Be-doped AlP (F-43m, 3.8×10²⁰ cm⁻³, 1.56% of Al sites substituted), neutral dopants in a periodic supercell, undoped r2SCAN lattice parameters, without SOC; HSE06 on r²SCAN geometries (remark: not checked against measurements); Fermi level below the valence band edge (undoped host with as many holes in rigid bands): 0.083 eV; density of states at the Fermi level (undoped host with as many holes in rigid bands): 6.6e+21 per eV per cm³
vanadium-doped 2H-MoS2 (P63/mmc) at a doping level of 5.8×10²⁰ atoms/cm³ (3.12% Mo-site substitution), ordered uncharged dopants in a bulk layered crystal, r2SCAN+rVV10-optimized lattice of the undoped material, spin-orbit effects ignored; HSE06 on r²SCAN+rVV10 geometries (remark: not checked against measurements); Fermi level below the valence band edge (undoped host with as many holes in jellium): 0.356 eV
InAlP2 (P-4m2) with Cd on 6.25% of the Al sites (6.8×10²⁰ cm⁻³), ordered alloy, periodic array of neutral dopants, at the undoped r2SCAN lattice, no spin-orbit coupling; HSE06 on r²SCAN geometries (remark: not checked against measurements); Fermi level below the valence band edge (undoped host with as many holes in rigid bands): 0.219 eV; density of states at the Fermi level (undoped host with as many holes in rigid bands): 6.5e+21 per eV per cm³
Ca-doped InAs (F-43m, 2.8×10²⁰ cm⁻³, 1.56% of In sites substituted), periodic doping, neutral charge state, lattice vectors held at pristine r2SCAN+rVV10 values, SOC off; r2SCAN (remark: not checked against measurements); Fermi level below the valence band edge (undoped host with as many holes in rigid bands): 0.115 eV; density of states at the Fermi level (undoped host with as many holes in rigid bands): 3.7e+21 per eV per cm³
Si-substituted BP (F-43m, P-site dopant fraction 3.12%, dopant concentration 1.3×10²¹ cm⁻³), neutral dopants in a periodic supercell, undoped r2SCAN lattice parameters, without SOC; LAK on r²SCAN geometries (remark: not checked against measurements); Fermi level below the valence band edge (undoped host with as many holes in jellium): 0.359 eV
Zn-substituted AlP (F-43m, Al-site dopant fraction 6.25%, dopant concentration 1.5×10²¹ cm⁻³), neutral dopants in a periodic supercell, undoped r2SCAN lattice parameters, without SOC; r2SCAN (remark: not checked against measurements); Fermi level below the valence band edge (undoped host with as many holes in jellium): 0.206 eV
Be-substituted AlP (F-43m, Al-site dopant fraction 6.25%, dopant concentration 1.5×10²¹ cm⁻³), neutral dopants in a periodic supercell, undoped r2SCAN lattice parameters, without SOC; HSE06 on r²SCAN geometries (remark: not checked against measurements); Fermi level below the valence band edge (undoped host with as many holes in jellium): 0.219 eV
SiGe (F-43m) with Be on 6.25% of the Si sites (1.5×10²¹ cm⁻³), ordered alloy, periodic array of neutral dopants, at the undoped r2SCAN lattice, no spin-orbit coupling; LAK on r²SCAN geometries (remark: not checked against measurements); Fermi level below the valence band edge (undoped host with as many holes in jellium): 0.655 eV
Zn-substituted SiGe (F-43m, Ge-site dopant fraction 6.25%, dopant concentration 1.5×10²¹ cm⁻³), atomically ordered alloy, neutral dopants on a regular lattice, r2SCAN cell of the dopant-free crystal, SOC off; HSE06 on r²SCAN geometries (remark: not checked against measurements); Fermi level below the valence band edge (undoped host with as many holes in jellium): 0.686 eV
InSb (F-43m) with Ge on 1.56% of the Sb sites (2.3×10²⁰ cm⁻³), periodic array of neutral dopants, at the undoped r2SCAN+rVV10 lattice, no spin-orbit coupling; r2SCAN (remark: not checked against measurements); Fermi level below the valence band edge (undoped host with as many holes in rigid bands): 0.128 eV; density of states at the Fermi level (undoped host with as many holes in rigid bands): 2.7e+21 per eV per cm³
P-4m2 InAlP2 with 3.4×10²⁰ Be atoms/cm³ occupying 3.12% of the In positions, atomically ordered alloy, neutral dopants on a regular lattice, r2SCAN cell of the dopant-free crystal, SOC off; r2SCAN (remark: not checked against measurements); Fermi level below the valence band edge (undoped host with as many holes in jellium): 0.151 eV
Zn-doped AlSb (F-43m, 2.7×10²⁰ cm⁻³, 1.56% of Al sites substituted), periodic doping, neutral charge state, lattice vectors held at pristine r2SCAN+rVV10 values, SOC off; LAK on r²SCAN geometries (remark: not checked against measurements); Fermi level below the valence band edge (undoped host with as many holes in rigid bands): 0.115 eV; density of states at the Fermi level (undoped host with as many holes in rigid bands): 3.6e+21 per eV per cm³
Ge (Fd-3m) with Be on 3.12% of the Ge sites (1.4×10²¹ cm⁻³), periodic array of neutral dopants, at the undoped r2SCAN lattice, no spin-orbit coupling, conduction band edge taken at L; LAK on r²SCAN geometries (remark: not checked against measurements); Fermi level below the valence band edge (undoped host with as many holes in rigid bands): 0.717 eV; density of states at the Fermi level (undoped host with as many holes in rigid bands): 7e+21 per eV per cm³
C-substituted BAs (F-43m, As-site dopant fraction 3.12%, dopant concentration 1.1×10²¹ cm⁻³), neutral dopants in a periodic supercell, undoped r2SCAN lattice parameters, without SOC; TASK on r²SCAN geometries (remark: not checked against measurements); Fermi level below the valence band edge (undoped host with as many holes in jellium): 0.440 eV
C-doped GaP (F-43m, 7.7×10²⁰ cm⁻³, 3.12% of P sites substituted), neutral dopants in a periodic supercell, undoped r2SCAN lattice parameters, without SOC; HSE06 on r²SCAN geometries (remark: not checked against measurements); Fermi level below the valence band edge (undoped host with as many holes in rigid bands): 0.219 eV; density of states at the Fermi level (undoped host with as many holes in rigid bands): 5.4e+21 per eV per cm³
Na-doped ZnSe (F-43m, 3.4×10²⁰ cm⁻³, 1.56% of Zn sites substituted), neutral dopants in a periodic supercell, undoped r2SCAN lattice parameters, without SOC; LAK on r²SCAN geometries (remark: not checked against measurements); Fermi level below the valence band edge (undoped host with as many holes in jellium): 0.089 eV